DFT results

Calculations on a slab model of the antipolar orthorhombic Pbca ZrO2 (211) surface (free-standing, 5 cation layers) (indexed on a 10.1 × 5.3 × 5.1 Å cell, at +3% biaxial strain, bare) with r²SCAN+rVV10 (remark: not checked against measurements) yield a mean QTAIM charge of the cations in cation plane 1 from the surface (top and bottom averaged) of 2.63 e, a mean QTAIM charge of the cations in cation plane 2 from the surface (top and bottom averaged) of 2.67 e and a mean QTAIM charge of the cations in cation plane 3 from the surface (top and bottom averaged) of 2.68 e.
Calculations on a substrate-free Hf0.5Zr0.5O2 film 8 cation layers thick, cut parallel to the (110) plane of the tetragonal P42/nmc crystal (indexed on a 3.6 × 3.6 × 5.2 Å cell, Hf and Zr in alternate planes, with 2 × (O replaced by 2 F) on each face per 26 Å² cell) with r²SCAN+rVV10 (remark: not checked against measurements; it may have no barrier to the lower form; only metastable) yield an average net cation charge from Bader analysis in cation layer 1, counted from the termination with the higher vacuum level of 2.78 e, an average net cation charge from Bader analysis in cation layer 2, counted from the termination with the higher vacuum level of 2.68 e, an average net cation charge from Bader analysis in cation layer 3, counted from the termination with the higher vacuum level of 2.67 e, an average net cation charge from Bader analysis in cation layer 4, counted from the termination with the higher vacuum level of 2.67 e, an average net cation charge from Bader analysis in cation layer 5, counted from the termination with the higher vacuum level of 2.68 e and an average net cation charge from Bader analysis in cation layer 6, counted from the termination with the higher vacuum level of 2.68 e.
Calculations on a vacuum-separated HfO2 (111) slab containing 2 cation planes and constructed from the non-centrosymmetric orthorhombic structure (space group Pca2_1) (polar axis c, 1×2 cell, with 1 × (O²⁻ added on the positive face and O²⁻ taken off on the negative face) per 90 Å² cell, faces named by its polarization as cut) with r²SCAN+rVV10 (remark: not checked against measurements; the film left that phase as it relaxed, and what it became depends on the search) yield a cation Bader charge averaged over cation layer 1 (layer 1 at the positive polar face) of 2.60 e and a cation Bader charge averaged over cation layer 2 (layer 1 at the positive polar face) of 2.62 e.